Calculated properties

HSE12 gives Cd3HgMg2O6 [P1] (remark: doubtful: it includes the strain energy of another functional's geometry) an excess enthalpy over a mechanical mixture of Cmc21 Hg2MgO3 and Cmc21 Cd2MgO3 of -1.268 meV/atom.